DFT results

[BEEF-vdW] tetragonal RuRh2Pt in I4/mmm, no. 139: near-Fermi-level density of states (DOS, window half-width ≈ 0.4 eV) = 1.319 states/eV per atom